{"formula": "hexagonal Al6 Sc2 Y1", "sg": "P6/mmm", "xc": "HSE12s", "DOS near EF (about ±0.2 eV) [states/eV per atom]": 0.323}
{"formula": "Ba2SnBi2", "sg": "Immm", "case": "(001) surface, 5.1 Å film", "xc": "DFT-PBEsol", "DOS near EF (about ±0.2 eV) [states/eV per atom]": 0.976}
{"formula": "NiAuSnSb", "sg": "P3m1", "xc": "DFT-r2SCAN", "DOS near EF (about ±0.2 eV) [states/eV per atom]": 0.412, "mean magnitude of the group velocity on the Fermi surface [10⁵ m/s]": 7.348}
{"formula": "hexagonal Ba2 Pt3 Zn6(10-10) surface", "sg": "P-62m", "case": "20.3 Å film", "xc": "DFT-r2SCAN", "DOS near EF (about ±0.2 eV) [states/eV per atom]": 0.413}
{"formula": "tetragonal Cr2 Mn1 V1", "sg": "I4/mmm", "xc": "r2SCAN-L", "DOS near EF (about ±0.2 eV) [states/eV per atom]": 0.619}
{"formula": "orthorhombic Al2 Mg1 Pd1 Pt2 Zr3(010) surface", "sg": "Amm2", "case": "12.4 Å film", "xc": "BEEF-vdW", "DOS near EF (about ±0.2 eV) [states/eV per atom]": 0.828}
{"formula": "CoPtSe4", "sg": "P2/m", "case": "sheet, 2 layers", "xc": "rVV10", "DOS near EF (about ±0.2 eV) [states/eV per atom]": 0.740}
{"formula": "orthorhombic Ge3 Ti2 Zn1(110) surface", "sg": "Amm2", "case": "7.7 Å film", "xc": "DFT-r2SCAN", "DOS near EF (about ±0.2 eV) [states/eV per atom]": 0.491}